DFT results

SrHgO₂, (112̄0) slab, thickness t ≈ 12 Å | HSEsol | ionization potential (IP) 5.37 eV
LiZnCl3 (C2/m), sheet, 2 layers | optPBE-vdW | ionization potential (IP) 8.03 eV
AgInS₂ (AIS) (Pmn2₁, no. 31), (100) face, film thickness 8.2 Å | DFT-PBEsol | ionization potential (IP) 5.80 eV
SnGe₂(001) surface (I4₁/amd, no. 141), H-capped slab of thickness 13.5 Å | r2SCAN+D3(BJ)+SOC | ionization potential (IP) 4.48 eV